First-principles data

[dielectric-dependent PBE0] amorphous Si0.6Y0.4O1.31N0.33 on 4H-SiC (remark: a learned potential made the glass): theoretical insulator band gap = 6.09 eV
[dielectric-dependent PBE0] amorphous Al0.5Y0.5O1.29N0.14 on GaN (remark: a learned potential made the glass): theoretical insulator band gap = 5.48 eV